Computed values

PBEsol with a finer k-mesh on r2SCAN+rVV10 geometries gives a polar Pca2_1 Hf0.5Zr0.5O2(001) slab between the Ti faces of two TiN(111) electrodes shorted together (8 cation planes thick, ordered alloy, rock-salt TiN strained to fit the film, abrupt single-domain model, polarization counted from cubic fluorite, with 1 O added for each outermost cation at its top interface) (remark: not checked against measurements) an energy difference between polarization states (up minus down) of -0.15 J m-2.